1. MoReS4 [Cm], sheet, 1 layer: PBE+D3(BJ) WF 4.49 eV
2. Ge3C [P-6m2, No. 187], (11-20)-oriented surface, 3.6 Å thick: DFT (PBEsol) WF 4.73 eV